Calculated properties

r²SCAN+U gives orthorhombic Fe₃O₂(BO₃) [Pnma] an enthalpy of formation of -1.91 eV per atom.
r²SCAN+rVV10 predicts that triclinic Hg₃Bi₄Sb₂ [P1̄] has a single-crystal elastic constant C44 of 9.2 GPa, a single-crystal elastic constant C55 of 3.6 GPa, a single-crystal elastic constant C66 of 4.6 GPa, a single-crystal elastic constant C14 of 0.4 GPa, a single-crystal elastic constant C15 of -1.0 GPa and a single-crystal elastic constant C16 of -0.5 GPa.
r²SCAN shifted to the HSE06 gap predicts that monoclinic Na₂Li₂IrO₄ [C2/m] has a RI (long-wavelength limit) of 2.23, a clamped-ion dielectric permittivity ε(∞) of 4.97, a Δn(λ → ∞) of 0.800, a birefringence (λ = 589 nm) of 1.081, a direct optical absorption onset E_onset at 1 μm⁻¹ of 1.60 eV and a theoretical onset–gap separation (E_onset − E_gap) of 0.11 eV.
r²SCAN+rVV10 gives tetragonal AgHg₂InSe₄ [I4̄2m] a Bader volume averaged over Ag sites of 23.9 Å3, a Bader volume averaged over Hg sites of 27.1 Å3, a Bader volume averaged over In sites of 21.5 Å3 and a Bader volume averaged over Se sites of 31.7 Å3.
r²SCAN gives cubic MgTiPtCu [F4̄3m] a theoretical energy gap of 0.00 eV.
HSE06 predicts that rhombohedral GaF₃·3H₂O [R3m] has a theoretical energy gap of 7.75 eV.
r²SCAN+U gives monoclinic CuMg(SeO₄)₂ [P2₁/c] a mean combined spin moment of each Cu atom and the polarization it induces of 1 μB.
r²SCAN predicts that hexagonal Mg₄NiCu [P6₂22] has a D(EF) of 0.38 per eV per atom.